Calculated properties

DD-PBE0 on HSE06 geometries run on monoclinic ZrO2, defect pair of Mg at the Zr position and Nb at the Zr position (Mg_Zr–Nb_Zr), charge -2, spin 1/2, about C1 symmetry, nucleus: Nb with 7 O at 1.99 to 2.28 Å, part of the defect and with the most spin (remark: transition-metal guests' couplings missed their lab check; the orbital term is left out, and may be large) finished: anisotropic hyperfine constant b of ⁹³Nb (A∥ = a + 2b) = 102 MHz